Calculated properties

amorphous SiO$_{2}$ surface with 1.4 free OH/nm², etch step (*O)3Si(OH) + H2O(g) → (*O)2Si(OH)2 + *OH (H2O breaking the Si-O back bond), Si center with Si-O distances of 1.62, 1.63, 1.65 and 1.66 Å before reaction, 1.66 Å bond cleaved, 1.45 nm² simulation cell; rev-vdW-DF2//r²SCAN+rVV10 (remark: r2SCAN+rVV10 missed its lab check on barriers; one patch of a glass that a learned potential made; one site of one small amorphous model; the surface is metastable, as it has a lower form); activation barrier relative to the adsorbed reactants 0.59 eV; transition-state energy relative to the separated reactants -0.12 eV; backward barrier 1.35 eV